First-principles data

With transition-state theory on optB88-vdW//r2SCAN+rVV10, we obtain for the reaction WCl5 → WCl4* + Cl* at a full inhibitor layer of bis(dimethylamino)dimethylsilane (bound by SiMe2(NMe2)2 → SiC4H12N* + C2H6N*; 1.3 per nm²) on bare W(110) (1.48 nm² cell, gas at 10 Pa) (remark: not checked against measurements; from a constrained structure, not a true saddle; the rate leaves out the wait in a deeper state, so may be far too fast; the top may be a constrained point on the way into the layer; with estimated vibrations) a log10 of the reverse rate constant in s⁻¹ (400 °C) of -3.4 and a log10 of the reaction probability per collision (400 °C) of 0.0. Calculations on the reaction [C4H10N]* + HfCp(NMe2)3 → NMe2* + [C4H10N]Hf(C5H5)(NMe2)2 (HfCp(NMe2)3 = (cyclopentadienyl)tris(dimethylamido)hafnium) at a full inhibitor layer of butylamine (bound by BuNH2 + OH* → C4H10N* + H2O; 4.2 per nm²), less one molecule per cell, on amorphous HfO2 with 6.7 OH per nm² (1.19 nm² cell, gas at 10 Pa) with transition-state theory on rev-vdW-DF2//r2SCAN+rVV10 (remark: not checked against measurements; from a constrained structure, not a true saddle; in the adsorbed product the ligand only bridges to the surface; one patch of a glass that a learned potential made; the constraint may raise the top; with estimated vibrations) yield a log10 of the reverse rate constant in s⁻¹ (250 °C) of 9.5. With transition-state theory on optB88-vdW//r2SCAN+rVV10, we obtain for the reaction WF6 → WF5* + F* at a full inhibitor layer of aniline (bound by aniline → C6H6N* + ½ H2; 4.5 per nm²) on bare (100) face of TiN (1.78 nm² cell, gas at 10 Pa) (remark: not checked against measurements; from a constrained structure, not a true saddle; other bonds change too; the top may be a constrained point on the way into the layer; with estimated vibrations) a log10 of the reverse rate constant in s⁻¹ (400 °C) of -4.6.